Calculations on a Ru_Si center in 4H-carborundum (space group P6_3mc) (4H polytype, hexagonal (h) Si site, neutral, 1e20 defects/cm³) with PBEsol (partly with r2SCAN force constants) + T-matrix and Boltzmann transport (remark: the same calculation in r2SCAN missed its lab check; from a small supercell, whose images affect the defect strongly) yield a κL (⊥ c, 300 K) of 170 W/(m K) and a phonon thermal conductivity parallel to the c-axis at T = 300 K of 150 W/(m K).